DFT results

Ga3AlAs3Sb (R3m), +1.2% shear strain between [0001] and [1-100] | r2SCAN (remark: without LO-TO splitting) | maximum zone-center phonon frequency (no LO-TO splitting) 341 cm^-1